Simulation summary

PBEsol predicts that CsZnScS3 (Cmcm) has a mass density of 3.89 g/cm³.
r2SCAN+rVV10 gives Sc2Zr2O (Fd-3m) a mass density of 4.66 g/cm³, an energy relative to the most stable decomposition products of 287 meV per atom, a cohesive energy of 5.68 eV atom⁻¹ and a DOS(E_F) of 1.04 per eV per atom.
r2SCAN gives Ca3AuN (R-3c) a mass density of 4.96 g/cm³, a cohesive energy of 3.74 eV atom⁻¹ and a DOS(E_F) of 0.525 per eV per atom.
r2SCAN predicts that CdZn3B6O13 (R3m) has a mass density of 4.49 g/cm³, an energy relative to the most stable decomposition products of 10 meV per atom and a cohesive energy of 5.68 eV atom⁻¹.
r2SCAN gives HgBe5I12 (P1) a mass density of 4.05 g/cm³, an energy relative to the most stable decomposition products of 8 meV per atom and a cohesive energy of 2.53 eV atom⁻¹.
r2SCAN+U predicts that MnSc2GeO6 (R3) has a mass density of 4.76 g/cm³ and an energy relative to the most stable decomposition products of 52 meV per atom.
r2SCAN predicts that Ra2TiSi2O8 (P4bm) has a mass density of 5.71 g/cm³, an energy relative to the most stable decomposition products of -28 meV per atom and a cohesive energy of 6.28 eV atom⁻¹.
r2SCAN predicts that Zn3BeSe4 (P-4m2) has a mass density of 5.08 g/cm³, an energy relative to the most stable decomposition products of 22 meV per atom and a cohesive energy of 3.14 eV atom⁻¹.
r2SCAN+rVV10 predicts that AgMg2InTe4 (I-42m) has a mass density of 4.86 g/cm³, an energy relative to the most stable decomposition products of 9 meV per atom and a cohesive energy of 3.10 eV atom⁻¹.
r2SCAN+rVV10 gives NaLiMnBi3 (P4/nmm) a mass density of 7.46 g/cm³, an energy relative to the most stable decomposition products of 72 meV per atom, a cohesive energy of 2.54 eV atom⁻¹ and a DOS(E_F) of 0.54 per eV per atom.
r2SCAN gives Ta6O (Fddd) a mass density of 16.05 g/cm³, an energy relative to the most stable decomposition products of 12 meV per atom, a cohesive energy of 7.84 eV atom⁻¹ and a DOS(E_F) of 0.53 per eV per atom.
r2SCAN predicts that AgCuGa2Se4 (I-4) has a mass density of 5.58 g/cm³, an energy relative to the most stable decomposition products of 11 meV per atom and a cohesive energy of 3.36 eV atom⁻¹.